First-principles data

CuPd2Te2 (space group Ibam) by HSE06 => calculated band-gap energy 0.00 eV
Cu2HgGeTe2S2 (space group Fmm2) by HSE06 => calculated band-gap energy 0.46 eV
LiSrEuTeO6 (space group Pc) by r²SCAN => calculated band-gap energy 0.52 eV
LiCr2TiSe6 (space group P-3m1) by HSE06 => calculated band-gap energy 0.00 eV
GaTiSe3 (space group Pnma) by r²SCAN+rVV10 => calculated band-gap energy 0.08 eV
SrMn(SeO3)2 (space group P2_1/c) by r²SCAN+U => calculated band-gap energy 3.89 eV
LiNp2I8 (space group P-1) by HSE06 => calculated band-gap energy 0.41 eV
LiGaSi2O6 clinopyroxene (space group C2/c) by r²SCAN => calculated band-gap energy 5.38 eV
CsRb2KCl4 (space group P2/m) by HSE06 => calculated band-gap energy 6.25 eV
Hf3Mn2Ga (space group P4/mmm) by r²SCAN => calculated band-gap energy 0.00 eV
C22H24O16Pr2 (space group P-1) by HSE06 (remark: 4f levels left out) => calculated band-gap energy 4.59 eV
C15H10N4O2 (space group P-1) by HSE06 => calculated band-gap energy 3.33 eV
Cs7Mg6F19 (space group C2/m) by r²SCAN => calculated band-gap energy 7.62 eV
anhydrite (calcium sulphate) (space group Cmcm) by HSE06 => calculated band-gap energy 8.09 eV
C30H22N2 (space group P-1) by r²SCAN+rVV10 => calculated band-gap energy 2.27 eV
HgGaF6 (space group P-1) by HSE06 => calculated band-gap energy 1.74 eV
Rb3In3SnO8 (space group R-3m) by HSE06 => calculated band-gap energy 3.72 eV
Na3Sr3Sb2P (space group P-62m) by HSE06 => calculated band-gap energy 1.79 eV
InGaPaCl6 (space group P-31c) by HSE06 => calculated band-gap energy 3.37 eV
Ni14GaSb (space group P4/mmm) by r²SCAN => calculated band-gap energy 0.00 eV
VTe3 (space group P2_1/c) by HSE06 => calculated band-gap energy 0.89 eV
RbCuCl4 (space group P21/c) by r²SCAN+rVV10 => calculated band-gap energy 0.95 eV
Na2TeF6 (space group P-31m) by HSE06 => calculated band-gap energy 5.39 eV
LiCuThS3 (space group Cmcm) by r²SCAN => calculated band-gap energy 2.01 eV